Computed values

| formula | system | functional | remark | result |
|---|---|---|---|---|
| 5-layer stack of BN in Ab Bc Cb Ba Ab stacking | sites lettered from the bottom, anions in capitals | rev-vdW-DF2 with spin-orbit coupling | not checked against measurements | CBM at M vs. vacuum (top surface) -1.748 eV; layer-resolved CBM weight (layer 1, numbered bottom to top) 2 %; layer-resolved CBM weight (layer 2, numbered bottom to top) 9 %; layer-resolved CBM weight (layer 3, numbered bottom to top) 26 %; layer-resolved CBM weight (layer 4, numbered bottom to top) 40 %; layer-resolved CBM weight (layer 5, numbered bottom to top) 23 % |
| a 5-layer stack of MoS2 in AbA BcB CaC BcB AbA stacking | sites lettered from the bottom, anions in capitals | r2SCAN+rVV10 | not checked against measurements | conduction band minimum at K relative to the top vacuum level -4.383 eV; layer-resolved CBM weight (layer 1, numbered bottom to top) 50 %; layer-resolved CBM weight (layer 2, numbered bottom to top) 0.00 %; layer-resolved CBM weight (layer 3, numbered bottom to top) 0.00 %; layer-resolved CBM weight (layer 4, numbered bottom to top) 0.00 %; layer-resolved CBM weight (layer 5, numbered bottom to top) 50 % |
| 5-layer-thick WSe2 film stacked AbA-BaB-AcA-BaB-AbA | sites lettered from the bottom, anions in capitals | rev-vdW-DF2 with spin-orbit coupling | not checked against measurements | conduction band edge Ec at 0.56 of the Γ–K distance from the zone center, relative to the vacuum level on the upper side -4.096 eV; layer-resolved CBM weight (layer 1, numbered bottom to top) 7 %; layer-resolved CBM weight (layer 2, numbered bottom to top) 29 %; layer-resolved CBM weight (layer 3, numbered bottom to top) 28 %; layer-resolved CBM weight (layer 4, numbered bottom to top) 29 %; layer-resolved CBM weight (layer 5, numbered bottom to top) 7 % |
| a 5-layer stack of WS2 in AbA BcB CbC AcA CbC stacking | sites lettered from the bottom, anions in capitals | rev-vdW-DF2 with spin-orbit coupling | not checked against measurements | conduction band edge Ec at 0.53 of the Γ–K distance from the zone center, relative to the vacuum level on the upper side -4.400 eV; layer-resolved CBM weight (layer 1, numbered bottom to top) 1 %; layer-resolved CBM weight (layer 2, numbered bottom to top) 6 %; layer-resolved CBM weight (layer 3, numbered bottom to top) 30 %; layer-resolved CBM weight (layer 4, numbered bottom to top) 47 %; layer-resolved CBM weight (layer 5, numbered bottom to top) 16 % |